Calculations on ZnTiSi in Cmcm, No. 63 with DFT (PBEsol) yield a longitudinal acoustic velocity (polycrystalline average) of 6.072 km/s, a transverse sound velocity v<sub>t</sub> of the polycrystalline aggregate of 3.353 km/s and an elastic Debye temperature θ<sub>D</sub> of 455.3 K.
Calculations on NiRhCoAl in Pmmm, No. 47 with HISS (remark: doubtful: it relaxed to a cell whose proportions differ from the given one's by over 8%) yield a longitudinal acoustic velocity (polycrystalline average) of 5.667 km/s, a transverse sound velocity v<sub>t</sub> of the polycrystalline aggregate of 2.955 km/s and an elastic Debye temperature θ<sub>D</sub> of 421.2 K.
Calculations on GaGd<sub>3</sub>O<sub>6</sub> in R3, No. 146 with DFT (PBEsol) yield a longitudinal acoustic velocity (polycrystalline average) of 5.203 km/s, a transverse sound velocity v<sub>t</sub> of the polycrystalline aggregate of 2.614 km/s and an elastic Debye temperature θ<sub>D</sub> of 367.9 K.
Calculations on InPtZrLi in F-43m, No. 216 with MACE-MPA-0 (machine-learned potential) yield a longitudinal acoustic velocity (polycrystalline average) of 4.642 km/s, a transverse sound velocity v<sub>t</sub> of the polycrystalline aggregate of 2.497 km/s and an elastic Debye temperature θ<sub>D</sub> of 320.1 K.
With PET-OMAD-S (machine-learned potential), we obtain for double perovskite WMgBa<sub>2</sub>O<sub>6</sub> in Fm-3m, No. 225 a longitudinal acoustic velocity (polycrystalline average) of 5.676 km/s, a transverse sound velocity v<sub>t</sub> of the polycrystalline aggregate of 3.293 km/s and an elastic Debye temperature θ<sub>D</sub> of 460.2 K.
With DFT (PBEsol), we obtain for Zn<sub>3</sub>Ag<sub>2</sub>CuPd<sub>6</sub> in P-1, No. 2 a longitudinal acoustic velocity (polycrystalline average) of 4.550 km/s, a transverse sound velocity v<sub>t</sub> of the polycrystalline aggregate of 2.046 km/s and an elastic Debye temperature θ<sub>D</sub> of 282.7 K.
With DFT (PBEsol), we obtain for IrCo<sub>5</sub> in C2/m, No. 12 a longitudinal acoustic velocity (polycrystalline average) of 5.830 km/s, a transverse sound velocity v<sub>t</sub> of the polycrystalline aggregate of 3.217 km/s and an elastic Debye temperature θ<sub>D</sub> of 478.0 K.
Calculations on ZrAl<sub>4</sub>SiO<sub>10</sub> in Amm2, No. 38 with DFT (PBEsol) yield a longitudinal acoustic velocity (polycrystalline average) of 8.934 km/s, a transverse sound velocity v<sub>t</sub> of the polycrystalline aggregate of 4.802 km/s and an elastic Debye temperature θ<sub>D</sub> of 735.9 K.